DFT results

formula; space group; functional; density of states within about 0.4 eV of the Fermi level [states/eV per atom]
InAu2; Cmc2_1; r2SCAN; 0.293